DFT results

With r2SCAN+rVV10, we obtain for the lutetium zirconium antimonide Lu<sub>2</sub>ZrSb<sub>2</sub> [P4/nmm, #129] a theoretical density of 8.86 g/cm³, a formation energy ΔE<sub>cp</sub> relative to the most competing phases of 6 meV per atom, a cohesive energy of 5.15 eV atom⁻¹ and an electronic DOS g(E<sub>F</sub>) of 0.43 per eV per atom. Calculations on LiBH<sub>4</sub> [P2<sub>1</sub>3, #198] with rev-vdW-DF2 yield an average volume per atom of 8.0 Å3/atom.